Crystal, Space group, System, Theory, Remark, Result
CsRbHOCl, P1, +0.75% biaxial strain in the (001) plane, GAM, -, atomic volume 29 Å3/atom
CsKHgF6, "P3m1, No. 156", -, LDA, doubtful: it includes the strain energy of another functional's geometry, formation energy from the elements -2.0 eV atom⁻¹
CaScSb, P4/nmm, -, HSE06, -, average DOS within approximately ±0.2 eV of the Fermi level 0.291 states/eV per atom; G_VRH 36.68 GPa; E_Hill 89.20 GPa; elastic stiffness coefficient c11 93.51 GPa; elastic stiffness coefficient c12 38.51 GPa; elastic stiffness coefficient c13 25.63 GPa
CsK2BiF6, "R3, No. 146", -, r2SCAN, -, a-axis length 6.741 Å; c 16.55 Å; mass per unit volume 4.085 g/cc; average nearest-neighbor distance 2.396 Å; minimum first-shell distance around K 2.595 Å; longest center-to-vertex distance in the K coordination polyhedron 2.713 Å
Ti4CSb2P, "P-3m1, No. 164", -, OFR2, -, formation energy from the elements -0.8 eV atom⁻¹
Pd4Al3, "Immm, No. 71", -, optB88-vdW, -, formation energy from the elements -0.7 eV atom⁻¹
K2NiF4-type Ca2SiO4, I4/mmm, +4.5% shear strain between [001] and [100], vdW-DF3-opt1, -, lowest zone-centre optic mode frequency (negative when imaginary) 196.1 cm⁻¹
TiMoPtCu, "Pmmm, No. 47", -, r2SCAN, -, atomic volume 14 Å3/atom
ordered In0.5Al0.5Te, "C2/m, No. 12", -, LDA, doubtful: it includes the strain energy of another functional's geometry, formation energy from the elements -0.2 eV atom⁻¹
La4Al4SeS, "C2/m, No. 12", -, HSE06, -, atomic volume 26 Å3/atom
HfW2ZrSi4, Pm, -, PBEsol, without LO-TO splitting, highest-frequency Γ mode without LO–TO splitting 410 cm⁻¹
Mg2Cd2Zn2TeSe5, "Pm, No. 6", -, PBEsol, -, atomic volume 27 Å3/atom